According to PBEsol, rhombohedral ScSb₂InO₆ (space group No. 146) has a conduction-band effective mass of 0.70 m0.
According to PET-OMat-S (machine-learned potential), trigonal Ti₂SiMoC₄ (space group No. 156) has a min. optical phonon freq. at Γ (imag. as negative) of 81.76 1/cm.
According to PBEsol, BaIrF6 (space group R-3m) has a density of states N(E) averaged over approximately EF ± 0.2 eV of 0.930 states/eV per atom, a spin polarization near the Fermi level of -97.99 % and a maximum atom-resolved spin moment of 0.550 μB.
According to optPBE-vdW, TiSnS2Te2 (space group P3m1) has a K0 of 27 GPa.